DFT results

| compound | symmetry | case | functional | result |
|---|---|---|---|---|
| C54 TiGe2 | Fddd | (131) surface | r²SCAN | adsorption energy of O by r2SCAN -1.209 eV |
| CuSn2As3(010) | Cc, #9 | - | r²SCAN | adsorption energy of O by r2SCAN 0.982 eV; adsorption energy of OOH by r2SCAN 3.24 eV; adsorption energy of O less that of OOH by r2SCAN -2.26 eV |
| Pd13Te3(110) | Fd-3m, #227 | - | r²SCAN | adsorption energy of O by r2SCAN 1.16 eV; adsorption energy of CO by r2SCAN -2.06 eV; adsorption energy of O less that of CO by r2SCAN 3.222 eV |
| Hf2CoGe2(20-1) | C2/m, #12 | - | r²SCAN | adsorption energy of O by r2SCAN -1.756 eV |
| MgPt5As | P4/mmm | (001) surface | r²SCAN | adsorption energy of O by r2SCAN 1.725 eV; adsorption energy of OOH by r2SCAN 3.99 eV; adsorption energy of O less that of OOH by r2SCAN -2.26 eV |
| Th2Al(110) | I4/mcm, #140 | slab: large | r²SCAN | adsorption energy of O by r2SCAN -3.02 eV |
| RbMn4O8(10-1) | C2/m, #12 | slab: large | r²SCAN | adsorption energy of O by r2SCAN 2.35 eV |
| TiTa2Mo(010) | Immm, #71 | - | r²SCAN | adsorption energy of O by r2SCAN -3.192 eV |
| Fe5Pt(001) | Cmmm, #65 | - | r²SCAN | adsorption energy of O by r2SCAN -1.251 eV |
| MnFe(100) | Pmma, #51 | - | r²SCAN | adsorption energy of O by r2SCAN -1.36 eV; adsorption energy of N by r2SCAN -1.10 eV; adsorption energy of N less that of O by r2SCAN 0.26 eV |
| L1₁-ordered PtCu(01-12) | - | slab: large | r²SCAN | adsorption energy of O by r2SCAN 1.007 eV; adsorption energy of OOH by r2SCAN 3.53 eV; adsorption energy of O less that of OOH by r2SCAN -2.53 eV |
| WAl | P4/nmm | (001) surface | r²SCAN | adsorption energy of O by r2SCAN -1.28 eV; adsorption energy of C by r2SCAN 2.96 eV; adsorption energy of C less that of O by r2SCAN 4.24 eV |
| kotulskite (PdTe) | P63/mmc | (10-10) surface | r²SCAN | adsorption energy of O by r2SCAN 2.04 eV; adsorption energy of CO by r2SCAN -0.73 eV; adsorption energy of O less that of CO by r2SCAN 2.772 eV |
| DyFeSi(001) | P4/nmm, #129 | - | r²SCAN | adsorption energy of O by r2SCAN -1.77 eV; adsorption energy of N by r2SCAN -1.38 eV; adsorption energy of N less that of O by r2SCAN 0.387 eV |
| Ti4GeSi7(312) | I212121, #24 | - | r²SCAN | adsorption energy of O by r2SCAN -1.924 eV |
| La3B2N4(001) | Immm, #71 | slab: large | r²SCAN | adsorption energy of O by r2SCAN -1.508 eV |
| Ti3Ge | I-4 | (110) surface | r²SCAN | adsorption energy of O by r2SCAN -3.353 eV |
| Mo2PtP | C2/m | (110) surface | r²SCAN | adsorption energy of O by r2SCAN -0.97 eV |
| FeNiPt2(111) | P4/mmm, #123 | - | r²SCAN | adsorption energy of O by r2SCAN 0.23 eV; adsorption energy of C by r2SCAN 2.77 eV; adsorption energy of C less that of O by r2SCAN 2.547 eV |